* B4InN4P (No. 160): DFT-PBEsol density of electronic states g(E) within roughly 0.4 eV on either side of the Fermi level 0.148 states/eV per atom
* AlFeMnMoV (No. 160), neutral vacant manganese site, simulation box of 35 atoms: DFT-PBEsol density of electronic states g(E) within roughly 0.4 eV on either side of the Fermi level 0.702 states/eV per atom
* C3N5Ta3W5 (No. 6), neutral vacant nitrogen site (site 2 of 5), simulation box of 32 atoms: DFT-r2SCAN density of electronic states g(E) within roughly 0.4 eV on either side of the Fermi level 0.391 states/eV per atom
* Al3Ge2PdZr3 (No. 157), silicon substitutional on germanium, 1/6 substitution: DFT-HSE06 density of electronic states g(E) within roughly 0.4 eV on either side of the Fermi level 0.480 states/eV per atom
* AgAl12Cu3 (No. 69), gold substitutional on copper (next to 4 Ag and 8 Al), 1/6 substitution: HISS density of electronic states g(E) within roughly 0.4 eV on either side of the Fermi level 0.240 states/eV per atom
* Cr3MoV4 (No. 47): DFT-HSE06 density of electronic states g(E) within roughly 0.4 eV on either side of the Fermi level 0.759 states/eV per atom
* Al4Co2Rh (No. 166), neutral vacant rhodium site, simulation box of 28 atoms: DFT-PBEsol density of electronic states g(E) within roughly 0.4 eV on either side of the Fermi level 0.620 states/eV per atom
* 4Hb-tantalum disulfide (No. 194), selenium substitutional on sulfur (site 1 of 2), 1/24 substitution: SG4 density of electronic states g(E) within roughly 0.4 eV on either side of the Fermi level 0.510 states/eV per atom
* La3NiPd2Sn3 (No. 157), aluminum substitutional on tin, 1/9 substitution: N12 density of electronic states g(E) within roughly 0.4 eV on either side of the Fermi level 0.484 states/eV per atom
* As2BaHf (No. 194), neutral native hafnium interstitial, simulation box of 32 atoms: BEEF-vdW density of electronic states g(E) within roughly 0.4 eV on either side of the Fermi level 0.301 states/eV per atom
* AgCo9Cu2 (No. 12), manganese substitutional on copper, 1/8 substitution: DFT-r2SCAN density of electronic states g(E) within roughly 0.4 eV on either side of the Fermi level 0.770 states/eV per atom, electron spin polarization in an energy window around EF -65.74 %, net magnetic moment of the simulation cell (spin only) 71.96 μ_B, maximum spin magnetic moment on a single atom 3.466 μ_B
* AuCTi3 (No. 221), oxygen substitutional on carbon, 1/8 substitution: r2SCAN+rVV10 density of electronic states g(E) within roughly 0.4 eV on either side of the Fermi level 0.637 states/eV per atom
* Ba2Ga4Pd3Sn (No. 21), aluminum substitutional on gallium (site 1 of 3), 1/12 substitution: HSEsol density of electronic states g(E) within roughly 0.4 eV on either side of the Fermi level 0.450 states/eV per atom
* Al4Co3Fe (No. 123), palladium substitutional on cobalt (site 2 of 2), 1/12 substitution: mBEEF (remark: doubtful) density of electronic states g(E) within roughly 0.4 eV on either side of the Fermi level 0.376 states/eV per atom, electron spin polarization in an energy window around EF -9.43 %, net magnetic moment of the simulation cell (spin only) 0.963 μ_B, maximum spin magnetic moment on a single atom 0.883 μ_B
* PSiTe2Y4 (No. 10), arsenic substitutional on silicon, 1/4 substitution: DFT-HSE06 density of electronic states g(E) within roughly 0.4 eV on either side of the Fermi level 0.266 states/eV per atom
* N3Nb2Zr (No. 187), neutral vacant nitrogen site (site 1 of 3), simulation box of 48 atoms: DFT-r2SCAN density of electronic states g(E) within roughly 0.4 eV on either side of the Fermi level 0.322 states/eV per atom
* Al4CoTi (No. 38), neutral carbon interstitial, simulation box of 36 atoms: r2SCAN+rVV10 density of electronic states g(E) within roughly 0.4 eV on either side of the Fermi level 0.509 states/eV per atom
* La3O2Sn (No. 139): DFT-HSE06 density of electronic states g(E) within roughly 0.4 eV on either side of the Fermi level 0.310 states/eV per atom
* BaCaO6Ta2 (No. 123), neutral fluorine interstitial, simulation box of 30 atoms: DFT-HSE06 density of electronic states g(E) within roughly 0.4 eV on either side of the Fermi level 0.188 states/eV per atom
* GaPt12Sn3 (No. 123), gold substitutional on platinum (site 2 of 5), 1/24 substitution: rev-vdW-DF2 density of electronic states g(E) within roughly 0.4 eV on either side of the Fermi level 0.351 states/eV per atom
* AlIn2PdPtRhZr3 (No. 6): r2SCAN+rVV10 density of electronic states g(E) within roughly 0.4 eV on either side of the Fermi level 0.349 states/eV per atom
* AlMg2Pt4Si3 (No. 115), neutral silicon antisite on the magnesium site, simulation box of 40 atoms: SCAN+rVV10 density of electronic states g(E) within roughly 0.4 eV on either side of the Fermi level 0.374 states/eV per atom
* VWC2 (Imm2): optB88-vdW density of electronic states g(E) within roughly 0.4 eV on either side of the Fermi level 0.672 states/eV per atom
* LaRu2Sb2 (Cmme), Mn substituting for Ru (5-fold site), 1 in 12: DFT-PBEsol density of electronic states g(E) within roughly 0.4 eV on either side of the Fermi level 0.672 states/eV per atom, electron spin polarization in an energy window around EF -9.42 %, net magnetic moment of the simulation cell (spin only) 2.72 μ_B, maximum spin magnetic moment on a single atom 2.624 μ_B
* CsCl-type RuSi (Pm-3m), Pb substituting for Ru, 6.25% Pb: optB88-vdW density of electronic states g(E) within roughly 0.4 eV on either side of the Fermi level 0.345 states/eV per atom
* Au4In4SbSn3 (No. 1): DFT-r2SCAN density of electronic states g(E) within roughly 0.4 eV on either side of the Fermi level 0.368 states/eV per atom
* Nb2Pt3S8Se2 (No. 164), arsenic substitutional on selenium, 1/6 substitution: rVV10 density of electronic states g(E) within roughly 0.4 eV on either side of the Fermi level 0.389 states/eV per atom
* V4InC2Sb (P-6m2), W substituting for V (site 2 of 2), 1 in 16: DFT-PBEsol density of electronic states g(E) within roughly 0.4 eV on either side of the Fermi level 0.779 states/eV per atom
* S7TeW4 (No. 6): MS-PBEl density of electronic states g(E) within roughly 0.4 eV on either side of the Fermi level 0.242 states/eV per atom
* Sc2ZrPd3 (P4/mmm), neutral B interstitial, 24-atom cell: HISS density of electronic states g(E) within roughly 0.4 eV on either side of the Fermi level 0.516 states/eV per atom
* α-tantalum hemicarbide, chlorine substitutional on carbon, with 25% chlorine: HSE12s density of electronic states g(E) within roughly 0.4 eV on either side of the Fermi level 0.395 states/eV per atom
* Pt3Al (I4/mcm), W substituting for Pt (site 1 of 2), 16.7% W: WC density of electronic states g(E) within roughly 0.4 eV on either side of the Fermi level 0.845 states/eV per atom